First-principles data

With r²SCAN, we obtain for AlZnBO<sub>4</sub> in I-4, No. 82 (at 8 GPa) a lattice parameter along the a axis of 4.442 Å, a cell parameter along the c axis of 6.843 Å, a ρ of 4.111 g/cm^3, a mean NN distance of 1.573 Å, a d<sub>min</sub>(B–first shell) of 1.463 Å and a longest B–X distance (X = first-shell neighbor) of 1.463 Å.

Calculations on Ru<sub>4</sub>Mo<sub>3</sub>W in P-6m2, No. 187 with GGA-PBEsol yield a lattice parameter along the a axis of 2.743 Å, a cell parameter along the c axis of 17.63 Å, a ρ of 12.66 g/cm^3 and a mean NN distance of 2.710 Å.

With HSE, we obtain for AlCrF<sub>6</sub> in R-3, No. 148 a lattice parameter along the a axis of 5.048 Å, a cell parameter along the c axis of 12.84 Å, a ρ of 3.393 g/cm^3 and a mean NN distance of 1.818 Å.

With r²SCAN, we obtain for PdMoHf<sub>2</sub> in Fm-3m, No. 225 a lattice parameter along the a axis of 6.575 Å, a ρ of 13.07 g/cm^3 and a mean NN distance of 2.847 Å.

With r²SCAN, we obtain for In<sub>3</sub>CuCo in P3m1, No. 156 (ε<sub>biax</sub> = +1% in the (11-20) plane) a lattice parameter along the a axis of 4.452 Å, a cell parameter along the c axis of 5.377 Å, a ρ of 8.478 g/cm^3, a mean NN distance of 2.635 Å, a d<sub>min</sub>(Cu–first shell) of 2.658 Å and a longest Cu–X distance (X = first-shell neighbor) of 2.996 Å.

With r²SCAN, we obtain for ZrAl<sub>2</sub>O<sub>5</sub> in Cmcm, No. 63 a lattice parameter along the a axis of 3.633 Å, a unit-cell parameter b of 9.535 Å, a cell parameter along the c axis of 10.30 Å, a ρ of 4.193 g/cm^3, a mean NN distance of 1.883 Å and a d<sub>min</sub>(O–first shell) of 1.816 Å.

With r²SCAN, we obtain for InAuSb in P4/nmm, No. 129 a lattice parameter along the a axis of 4.747 Å, a cell parameter along the c axis of 6.673 Å, a ρ of 9.575 g/cm^3 and a mean NN distance of 2.884 Å.

Calculations on InZrSc<sub>2</sub> in P4/mmm, No. 123 (ε<sub>biax</sub> = +1% in the (001) plane) with r²SCAN yield a lattice parameter along the a axis of 3.377 Å, a cell parameter along the c axis of 8.161 Å, a ρ of 5.282 g/cm^3, a mean NN distance of 3.120 Å, a d<sub>min</sub>(Sc–first shell) of 3.099 Å and a longest Sc–X distance (X = first-shell neighbor) of 3.377 Å.

Calculations on Al<sub>2</sub>InB<sub>2</sub>As<sub>5</sub> in R3m, No. 160 with r²SCAN yield a lattice parameter along the a axis of 3.818 Å, a cell parameter along the c axis of 48.09 Å, a ρ of 4.636 g/cm^3 and a mean NN distance of 2.262 Å.

Calculations on SnCdCu<sub>2</sub>Te<sub>4</sub> in I-42m, No. 121 with GGA-PBEsol yield a lattice parameter along the a axis of 6.201 Å, a cell parameter along the c axis of 12.28 Å, a ρ of 6.111 g/cm^3 and a mean NN distance of 2.618 Å. When it is measured, a = 6.198, c = 12.256 Å (tetragonal) and the density is 6.1318 g/cm³ (tetragonal, calculated from lattice parameters, X-ray diffraction).

With r²SCAN, we obtain for InRb<sub>2</sub>CsBr<sub>3</sub>Cl in Pm, No. 6 (ε<sub>biax</sub> = +1.6% in the (001) plane) a lattice parameter along the a axis of 8.516 Å, a unit-cell parameter b of 4.972 Å, a cell parameter along the c axis of 8.290 Å, a ρ of 3.481 g/cm^3, a mean NN distance of 3.329 Å and a d<sub>min</sub>(Cl–first shell) of 3.252 Å.

With HSE06+D3, we obtain for Se<sub>2</sub>S in C2, No. 5 (ε<sub>biax</sub> = +0.5% in the (010) plane) a lattice parameter along the a axis of 7.847 Å, a unit-cell parameter b of 4.737 Å, a cell parameter along the c axis of 4.737 Å, a ρ of 3.584 g/cm^3, a mean NN distance of 2.203 Å and a d<sub>min</sub>(Se–first shell) of 2.203 Å.